At the r²SCAN level, La3IrAu (P-1) shows a DOS at E_F with SOC of 0.77 per eV per atom.
According to r²SCAN, Pd8GeBi2 (Immm) has a maximum ρλ over the transport axes of 23.3 ×10⁻¹⁶ Ω m².